We ran r2SCAN+rVV10 on r2SCAN geometries on one impact of a neutral 50 eV Ar atom on bare Si(111), with adatoms and rest atoms (2×2) (perpendicular incidence, path 1.28 Å from one Si lying 1.3 Å below the top and 1.35 Å from a second Si lying 1.8 Å below the top, slab temperature 0 K) (remark: not checked against measurements; not converged with the k-mesh; one trajectory, not a mean) and found that its residual energy change of the relaxed slab with the Ar and everything it emitted, at rest, versus the pristine slab and the isolated projectile is 12.93 eV.